First-principles data

When NbRh2 (Cmmm) is calculated with DFT (r2SCAN), the density is 11.08 g/cm3, the decomposition energy ΔEd (compound minus competing phases) is -13 meV atom⁻¹, the cohesive energy is 6.32 eV/atom and the electronic density of states at the Fermi level N(EF) is 0.57 per eV per atom.

We ran DFT (r2SCAN) on Hf2MnIr (Fm-3m) and found that its density is 15.22 g/cm3, its cohesive energy is 6.38 eV/atom and its electronic density of states at the Fermi level N(EF) is 0.14 per eV per atom.

We ran DFT (r2SCAN) on Pd5P (C2/m) and found that its density is 10.47 g/cm3, its decomposition energy ΔEd (compound minus competing phases) is 26 meV atom⁻¹, its cohesive energy is 4.33 eV/atom and its electronic density of states at the Fermi level N(EF) is 0.46 per eV per atom.

When La2In3Sn3 (Pmmm) is calculated with DFT (r2SCAN), the density is 7.42 g/cm3, the decomposition energy ΔEd (compound minus competing phases) is 0 meV atom⁻¹, the cohesive energy is 3.70 eV/atom and the electronic density of states at the Fermi level N(EF) is 0.49 per eV per atom.

We ran DFT (r2SCAN) on digallium tritelluride (Ga2Te3) (Cc) and found that its density is 5.37 g/cm3, its decomposition energy ΔEd (compound minus competing phases) is -2 meV atom⁻¹ and its cohesive energy is 2.89 eV/atom. When Ga2Te3 (F-43m) is measured, the cohesive energy is 3.04 eV per atom (heats of formation). When Ga2Te3 (cubic, F-43m) is measured, the density is 5.57 g/cm³ (298 K).

When FeCoB3 (Cmcm) is calculated with DFT (r2SCAN), the density is 6.32 g/cm3, the decomposition energy ΔEd (compound minus competing phases) is 117 meV atom⁻¹, the cohesive energy is 5.70 eV/atom and the electronic density of states at the Fermi level N(EF) is 0.30 per eV per atom.

We ran DFT (r2SCAN) on NaCaTiTaO6 (P21) and found that its density is 5.62 g/cm3, its decomposition energy ΔEd (compound minus competing phases) is 2 meV atom⁻¹ and its cohesive energy is 6.46 eV/atom.

When ThAl2 (Fd-3m) is calculated with DFT (r2SCAN), the density is 7.32 g/cm3, the decomposition energy ΔEd (compound minus competing phases) is 61 meV atom⁻¹, the cohesive energy is 4.82 eV/atom and the electronic density of states at the Fermi level N(EF) is 0.88 per eV per atom. In the lab, ThAl2 (P6/mmm) shows a density of 6.822 g/cm³ (X-ray density).

When phoenicochroite (lead chromate oxide) is calculated with DFT (r2SCAN), the density is 6.97 g/cm3, the decomposition energy ΔEd (compound minus competing phases) is -29 meV atom⁻¹ and the cohesive energy is 4.56 eV/atom. Measurements on it find a density of 7.01 g/cm³ (phoenicochroite).

When NaCl-type scandium monocarbide is calculated with DFT (r2SCAN), the density is 3.69 g/cm3, the decomposition energy ΔEd (compound minus competing phases) is 345 meV atom⁻¹, the cohesive energy is 6.07 eV/atom and the electronic density of states at the Fermi level N(EF) is 0.68 per eV per atom. In the lab, ScC (Fm-3m) shows a density of 3.59 g/cm³.

When AgAu5Si (P4/mmm) is calculated with rev-vdW-DF2, the density is 15.05 g/cm3, the decomposition energy ΔEd (compound minus competing phases) is -3 meV atom⁻¹ and the electronic density of states at the Fermi level N(EF) is 0.31 per eV per atom.

We ran DFT (r2SCAN) on YCo2B2C (I4/mmm) and found that its density is 6.20 g/cm3, its decomposition energy ΔEd (compound minus competing phases) is 28 meV atom⁻¹, its cohesive energy is 6.00 eV/atom and its electronic density of states at the Fermi level N(EF) is 0.40 per eV per atom.